When CuSrSF (space group P4/nmm, tetragonal) is calculated with PBEsol, the bulk elastic modulus is 76 GPa.

When Rh2IrHf (space group P4/mmm, tetragonal) is calculated with PET-OMAD-S (machine-learned potential), the bulk elastic modulus is 244 GPa.

When Be2Ge2P3As (space group C2, monoclinic) is calculated with PET-OMat-S (machine-learned potential), the bulk elastic modulus is 78 GPa.

We ran PET-MAD-S 1.6 (machine-learned potential) on W2AuPd3 (space group Pmm2) and found that its bulk elastic modulus is 232 GPa.